SiH2I2 adsorbed on Si-terminated NbSi2(10-12) by rev-vdW-DF2 (remark: an adsorbate has partly split; some starts fell apart, so it may be short-lived) → ΔE_ZPE,ads -0.01 eV, net QTAIM charge on the adsorbate -0.54 e, work-function difference between the surface with and without the adsorbate, one adsorbate per 1.53 nm² -0.35 eV, wavenumber of the stiffest harmonic adsorbate mode 2155 1/cm
gas-phase dissociative electron attachment e⁻ + SiH2(OMe) → SiH2⁻ + OCH3 by r2SCAN-D4//ωB97X-D3(BJ) (remark: not checked against measurements) → thermodynamic threshold energy at 0 K 2.46 eV